According to r2SCAN molecular dynamics, the recoil ejection of Ti from the surface of TiN(100) slab, bare before N was replaced by 3 F at 1.4 per nm² (out-of-plane outward kick to Ti, recoil energy 9.235 eV, surface bonds 4 Ti-N and 1 Ti-F, 2.04 Å below the highest atom, 0.71 nm² cell, T 0 K, one MD run) has a pull-back force on Ti at 87.82 fs of 0.92 eV/Å, a pull-back force on Ti at 107.47 fs of 0.87 eV/Å, a pull-back force on Ti at 132.73 fs of 0.47 eV/Å and a pull-back force on Ti at 160.8 fs of 0.18 eV/Å.